First-principles data

an O vacancy near the interface of amorphous Al2O3 on amorphous SiO2, 0.5 Å into the amorphous Al2O3 from interface 2 by TASK (remark: one site in one model; includes a wider rearrangement of the stack; a lower structure may be missing; the same calculation in HSE06 missed its lab check) => trap energy ET − EV for the +2/0 transition, with respect to the a-Al₂O₃ valence band 3.11 eV